Simulation summary

Zr in Fm-3m; PBEsol; density of electronic states g(E) within roughly 0.2 eV on either side of the Fermi level 1.416 states/eV per atom; avg. Fermi velocity vF 5.135 10⁵ m/s; directionally averaged bare plasma frequency 6.885 eV; orientationally averaged ρλ figure of merit 5.706 10⁻¹⁶ Ω m²
δ-Ni2Al3 in P-3m1; PBEsol; density of electronic states g(E) within roughly 0.2 eV on either side of the Fermi level 0.284 states/eV per atom